[r2SCAN] a Si dangling bond (backed by three N) with P in place of the Si near the interface of SiO2 on Si3N4, 2.0 Å into the amorphous Si3N4 from interface 1 (remark: one site in one model; shallow levels aren't counted): stable charge state across the a-Si3N4 band gap = 0.00 e